crystal & space group & system & functional & result \\
\hline
ordered CdS$_{0.6}$Se$_{0.2}$Te$_{0.2}$ & Imm2 & - & DFT-PBEsol & average electron effective mass 0.07 m0 \\
Ga$_2$S$_2$Te & I4$_1$md & $\mathrm{Sn_{S}}$, site fraction 1/16 & hybrid DFT (HSE06) & c lattice constant 10.54 angstrom; avg. dopant–NN distance (3 neighbors) 2.590 angstrom; change in average atomic volume 3.774 % \\
La-Ir-Sn compound LaIrSn & P$\bar{6}$2m & - & r2SCAN+SOC & computed band gap 0.00 eV \\
Zr-Cu-Sn compound ZrCuSn & P6$_3$mc & - & MACE-MPA-0 (machine-learned potential) & formation energy from the elements -0.41 eV per atom \\